Simulation summary

the gas-phase protolysis MoI4 + (CH3)3CNH2 → Mo((CH3)3CNH)I3 + HI by ωB97X-D3(BJ) => bond length r(Mo–I) (reactant 1, reacting bond) 2.53 Å, Mayer bond index for the Mo-I bond that reacts in the first reactant 1.28, Hirshfeld charge q_Mo in reactant 1 0.34 e, H–N interatomic distance for the bond undergoing reaction in the second reactant 1.02 Å, MBO(H–N) for the reacting bond in the second reactant 0.99
homogeneous gas-phase protolytic reaction between MoCl2I3 and HI producing MoClI4 and HCl by ωB97X-D3(BJ) => d(Mo–I) of the new bond in the first product 2.59 Å, Mo–I Mayer bond order in the first product (new bond) 1.23, partial atomic charge (Hirshfeld) on Mo in product 1 0.42 e, r_H–Cl (new bond in product 2) 1.28 Å, Mayer bond order of the new H-Cl bond in the second product 0.99